Simulation summary

Crystal & Method & Result \\
\hline
In-doped a-Ti0.50Si0.50/Si contact (sample 1, dopant on Si site 1 in plane 3, with 4 Si neighbors) & PET-MAD (a learned potential, unrelaxed) & energy change on segregation from the bulk -0.501 eV \\
B-doped a-Hf0.50Si0.50/Si contact (sample 1, dopant on Si site 1 in plane 3, with 4 Si neighbors) & a tunnelling model on r2SCAN (VASP, relaxed, spin orbit: False) & log10(contact resistivity in ohm-cm²) -9.29 \\
O2 on Re(0001) with 3/4 ML O* & BEEF-vdW (VASP) & Ea for O2 dissociation 0.13 eV; ΔE for dissociative adsorption of O2 -6.10 eV; φ of the starting surface before O2 is added 6.49 eV \\
a (10-15) grain boundary in Ru with its roomy atom taken out & LDA (SIESTA, unrelaxed, minimal basis) & area-specific resistance 0.5276 fΩ m² \\